Calculated properties

Task: estimate the r²SCAN+U result for WGdSr2O6 in #12.
Answer: modulus of the Gd atomic spin moment with SO coupling 6.80 μB and modulus of the W atomic spin moment with SO coupling 0.42 μB

Task: estimate the r²SCAN+rVV10 result for Np2LiK2S6 in #12.
Answer: modulus of the Np atomic spin moment with SO coupling 2.45 μB

Task: estimate the r²SCAN+rVV10 result for RaCmCl5 in C2/c.
Answer: abs(m_s) on Cm (SOC) 6.55 μB and total spin moment M_spin with spin–orbit coupling (SOC) 6.84 μB per formula unit

Task: estimate the r²SCAN result for HgNaK2F6 in #14.
Answer: modulus of the Hg atomic spin moment with SO coupling 0.33 μB and total spin moment M_spin with spin–orbit coupling (SOC) 0.97 μB per formula unit

Q: What does r²SCAN give for antiperovskite Co3SnC in Pm-3m?
A: The modulus of the Co atomic spin moment with SO coupling is 0.97 μB and the total spin moment M_spin with spin–orbit coupling (SOC) is 2.91 μB per formula unit.

Task: estimate the r²SCAN result for Pt8Rh3Ni2 in #2.
Answer: modulus of the Ni atomic spin moment with SO coupling 1.10 μB, modulus of the Rh atomic spin moment with SO coupling 0.69 μB, modulus of the Pt atomic spin moment with SO coupling 0.27 μB and total spin moment M_spin with spin–orbit coupling (SOC) 6.20 μB per formula unit

Task: estimate the r²SCAN result for NaNiNpS3 in Cmcm.
Answer: modulus of the Ni atomic spin moment with SO coupling 0.96 μB, modulus of the Np atomic spin moment with SO coupling 2.96 μB and total spin moment M_spin with spin–orbit coupling (SOC) 1.88 μB per formula unit

Q: What does r²SCAN give for CuPuSnS3 in P21/m?
A: The modulus of the Pu atomic spin moment with SO coupling is 4.56 μB and the total spin moment M_spin with spin–orbit coupling (SOC) is 4.85 μB per formula unit.

Task: estimate the r²SCAN result for Mo2YbNaO8 in #82.
Answer: modulus of the Yb atomic spin moment with SO coupling 0.86 μB and total spin moment M_spin with spin–orbit coupling (SOC) 0.92 μB per formula unit

Q: What does r²SCAN+rVV10 give for ULiSb2S6 in #14?
A: The modulus of the U atomic spin moment with SO coupling is 1.10 μB.

Task: estimate the r²SCAN+U result for PaMnCa2O6 in #14.
Answer: modulus of the Mn atomic spin moment with SO coupling 3.34 μB

Task: estimate the r²SCAN+rVV10 result for PaAgCsTe3 in #11.
Answer: modulus of the Pa atomic spin moment with SO coupling 0.95 μB

Q: What does r²SCAN give for Pt4Fe5 in #139?
A: The modulus of the Fe atomic spin moment with SO coupling is 3.21 μB, the modulus of the Pt atomic spin moment with SO coupling is 0.36 μB and the total spin moment M_spin with spin–orbit coupling (SOC) is 16.81 μB per formula unit.

Task: estimate the r²SCAN+rVV10 result for Tl2ScPaSe4 in P2/m.
Answer: modulus of the Sc atomic spin moment with SO coupling 0.18 μB, modulus of the Pa atomic spin moment with SO coupling 1.02 μB and total spin moment M_spin with spin–orbit coupling (SOC) 1.84 μB per formula unit

Task: estimate the r²SCAN result for Cm2Sn2O7 in #227.
Answer: abs(m_s) on Cm (SOC) 6.17 μB

Q: What does r²SCAN give for Cm4NiRh3 in #25?
A: The abs(m_s) on Cm (SOC) is 6.59 μB.

Q: What does r²SCAN give for IrFeMn2 in #119?
A: The modulus of the Mn atomic spin moment with SO coupling is 3.60 μB, the modulus of the Fe atomic spin moment with SO coupling is 3.05 μB, the modulus of the Ir atomic spin moment with SO coupling is 0.27 μB and the total spin moment M_spin with spin–orbit coupling (SOC) is 3.19 μB per formula unit.

Task: estimate the r²SCAN result for Zr2AmAcO7 in #74.
Answer: modulus of the Am atomic spin moment with SO coupling 5.20 μB and total spin moment M_spin with spin–orbit coupling (SOC) 5.85 μB per formula unit

Q: What does r²SCAN give for SnCrS2 in #166?
A: The modulus of the Cr atomic spin moment with SO coupling is 2.66 μB.

Task: estimate the r²SCAN result for OsNpPN in #129.
Answer: modulus of the Np atomic spin moment with SO coupling 2.44 μB, modulus of the N atomic spin moment with SO coupling 0.20 μB and total spin moment M_spin with spin–orbit coupling (SOC) 2.69 μB per formula unit

Task: estimate the r²SCAN result for ULaS3 in #62.
Answer: modulus of the U atomic spin moment with SO coupling 2.29 μB

Q: What does r²SCAN give for Pu2LuO4 in #227?
A: The modulus of the Pu atomic spin moment with SO coupling is 4.42 μB and the total spin moment M_spin with spin–orbit coupling (SOC) is 10.70 μB per formula unit.

Q: What does r²SCAN give for GaPt6Rh in #69?
A: The modulus of the Rh atomic spin moment with SO coupling is 0.00 μB and the total spin moment M_spin with spin–orbit coupling (SOC) is 0.00 μB per formula unit.

Task: estimate the r²SCAN+rVV10 result for RbTl3Np2Se6 in C2/m.
Answer: modulus of the Np atomic spin moment with SO coupling 2.86 μB